DFT results

hexagonal Tl3OAt [No. 194], (10-10) face, film 12.4 angstroms in thickness by PET-MAD-S 1.6 (machine-learned potential) -> surface energy γ 0.09 J/m2